Computed values

Q: What does PBEsol give for MoAlN₂ (#156)?
A: The atomic volume is 11.0 Å3/atom.